Calculated properties

the reaction Ir(MeCp)(chd)* → Ir(cyclo[C(CH2)CHCHCHCH])(chd)* + H* on Ir(111) precovered with 3.7 NH per nm² (1.61 nm² cell, chd: 1,3-cyclohexadiene) was studied in r2SCAN+rVV10//rev-vdW-DF2 (remark: the same calculation in rev-vdW-DF2 missed its lab check on clean surfaces' barriers; the search may have missed a lower arrangement of the layer), where its Ea from the adsorbed reactant equals 1.03 eV.

Al on Si's site in HfSiO4 (space group I41/amd) (charge +1, spin 1, about C2 symmetry) was studied in PBEsol on HSE06 geometries (remark: a lower, rearranged state exists; not a gapped ground state in this method), where its net spin magnetization summed over all Al sites equals -0.01 electrons, its net spin magnetization summed over all Hf sites equals -0.04 electrons, its net spin magnetization summed over all O sites equals 2.06 electrons and its net spin magnetization summed over all Si sites equals -0.01 electrons.

Within r2SCAN molecular dynamics, the recoil ejection of SiH2 from the surface of Si(111), with one H on each top Si atom, then modified (added H: 3.5 per nm²) (kick along the outward normal to the group SiH2 as a whole, which has 2 Si-Si bonds to the surface and whose Si lies 0.94 Å below the highest atom, 1.15 nm² cell at 0 K, one trajectory after a recoil of 6.554 eV) is found to have a vertical displacement of SiH2 at 8.37 fs of 0.53 Å, a vertical displacement of SiH2 at 17.48 fs of 1.04 Å, a vertical displacement of SiH2 at 28.77 fs of 1.56 Å, a vertical displacement of SiH2 at 43.73 fs of 2.04 Å, a vertical displacement of SiH2 at 65.55 fs of 2.52 Å and a vertical displacement of SiH2 at 94.15 fs of 3.03 Å.

Within rev-vdW-DF2//r2SCAN+rVV10, the reaction Cl* + H* → HCl(g) (recombinative desorption) at the two atoms of one dimer (Ge-Cl and Ge-H) on otherwise clean Si(001)-2×1, with its top three layers of Ge (2.36 nm² cell) (remark: not checked against measurements) is found to have an overall reaction energy, products separated of 1.53 eV, a surface reaction energy excluding product desorption of 1.53 eV and an energy needed to release the adsorbed product into the gas phase of 0.00 eV.

Within HSE06 on r2SCAN geometries, an O atom (bonded to 3 In and 1 Zn; to 2 In and 1 Zn without the defect; 3.57 Å from the defect) at interstitial H (charge -1; as a hydroxyl; nearest metals In at 2.6 Å, Zn at 2.7 Å, In at 2.7 Å, In at 2.7 Å and Zn at 2.8 Å) in amorphous In-Zn oxide (In:Zn = 2:1) (remark: such values missed their lab check; a learned potential made the glass; it may ionize in a larger cell; metals trap two of the electrons, and in HSE06 such forms are almost never as stable as charge +1) is found to have a C_Q(¹⁷O) of -2.24 MHz.

InMe3 adsorbed on W(110), with half a layer of O in threefold hollows (2×1) (coverage 0.88 per nm², intact) was studied in r2SCAN+rVV10 (remark: not checked against measurements; at best metastable, as a reacted form is lower in r2SCAN+rVV10), where its adsorption energy (negative if bound) equals -0.92 eV.

An O atom (neighbours Ga at 1.86 Å (which has 4 O), Zn at 2.07 Å (4 O), Zn at 2.09 Å (4 O), In at 2.19 Å (5 O); 2.15 Å from the defect) at an O vacancy (charge 0; the missing O was bonded to 1 In, 1 Ga and 1 Zn; nearest metals In at 1.9 Å, Zn at 2.0 Å, Ga at 2.0 Å, Zn at 3.2 Å and Zn at 3.3 Å) in amorphous 1:1:4 indium-gallium-zinc oxide (1 eV broadening, energy scale calibrated to ZnO's measured peak) was studied in LAK with a full core hole on r2SCAN geometries (remark: not checked against measurements; a learned potential made the glass; it may ionize in a larger cell), where its absolute height of the 1st of 3 peaks in the oxygen K-edge absorption spectrum equals 1.05 Mb, its absolute height of the 2nd of 3 peaks in the oxygen K-edge absorption spectrum equals 0.60 Mb and its oxygen K-edge X-ray absorption cross section at peak 3 of 3 equals 0.62 Mb.

Within r2SCAN+rVV10, a free-standing (100) film of 8 cation layers cut from tetragonal (P42/nmc) ZrO2 (indexed on a 3.6 × 3.6 × 5.2 Å cell, with 2 × (O replaced by 2 F) on each face per 37 Å² cell) (remark: not checked against measurements; the k-mesh can miss a band edge) is found to have an ionisation energy (mean of both faces) of 9.80 eV, an electron affinity E_vac − EC (avg. of both sides) of 5.06 eV and a calculated Eg (counting any surface states) of 4.74 eV.

the gas-phase dissociative ionization e⁻ + LaH3 → LaH2 + H⁺ + 2 e⁻ was studied in PBE0-D3(BJ)//ωB97X-D3(BJ) (remark: not checked against measurements), where its thermochemical onset at 0 K equals 16.42 eV.

Within HISS, the Si dangling bond with one Ge, one O and one Si neighbour near the interface of HfO2/SiO2 on (001)-oriented Si0.75Ge0.25 strained to Si (0.6 Å into the Si0.75Ge0.25 from interface 1, the upper (001) face of Si0.75Ge0.25 against SiO2, total charge 0, reaction: Si-H → bare Si + H on a nearby anion) (remark: one path at one site in one model; the products have a lower arrangement; the same calculation in HSE06 missed its lab check) is found to have a reverse activation energy of 0.10 eV and a reaction energy, ΔE of 3.45 eV.

fluorite-type CoSi2(111) (Si termination) annealed after random deposition of 8.2 fluorine atoms per nm² (mean of 2 samples, cut with its top layer 0.77 Å above the next (Co) layer, 147 Å² surface cell) was studied in PBEsol + Boltzmann transport (remark: the same calculation in r2SCAN missed its lab check on pure metals), where its diffusivity of surface scattering, 1 - p (0 if perfectly specular) equals 0.648 and its Δρ·d per surface, thick-film limit equals 12.04 μΩ cm nm.

Within r2SCAN+rVV10, the reaction Ga (second layer) + Si (top layer) → Ga (top layer) + Si (second layer) (direct exchange between the top two layers; the two bonded atoms swap places directly, with no adatom or vacancy to help) on clean Si(001)-2×1 at an in-plane strain of +3.0% (2.51 nm² cell) (remark: a bare dimer is flat rather than buckled in some state; a structure isn't fully relaxed; its electronic state is in doubt; on this stretched face a flat dimer may be lower; other bonds change too) is found to have a ΔE_ZPE of activation of -0.04 eV.

Interstitial chlorine (Cl_i) in diamond (carbon) was studied in HSE06 (remark: a lower state may be missing; this method missed its lab check), where its maximum stable charge state equals 1 e and its minimum stable charge q_min equals -1 e.

Phenylphosphonic acid adsorbed on TiN (100), bare (1.16 nm² cell, gas at 10 Pa) was studied in transition-state theory on rev-vdW-DF2//r2SCAN+rVV10 (remark: not checked against measurements), where its log10 θ_mol,eq (fractional, non-reactive) at 250 °C equals -0.3.

The reaction Si-Si + H2 → Si-H + H-Si of one molecule with one Si-Si bond in hydrogenated amorphous silicon-carbon alloy (a-SiC:H) with 42 at.% H (model composition Si40C44H60) (mean over 3 typical bonds) was studied in PBE0-D3(BJ) on r2SCAN+rVV10 geometries (remark: barely checked against measurements; the glass is a bond-switching model; probably about 0.2 eV too low, to judge by coupled cluster on molecules; at some sites a higher saddle may lie on the way; at some sites the search may have missed a lower form), where its barrier height ΔE‡ relative to the infinitely separated molecule and glass equals 3.02 eV.

An O atom (bonded to 3 In; to 2 In and 1 Zn without the defect; 2.00 Å from the defect) at an O vacancy (charge +2; the missing O was bonded to 2 In and 2 Zn; nearest metals In at 2.0 Å, In at 2.2 Å, Zn at 2.7 Å, Zn at 3.2 Å and Zn at 3.7 Å) in amorphous In-Ga-Zn oxide (In:Ga:Zn = 1:3:2) was studied in r2SCAN (remark: such values missed their lab check; a learned potential made the glass), where its C_Q(¹⁷O) equals 7.32 MHz and its EFG asymmetry parameter η equals 0.40.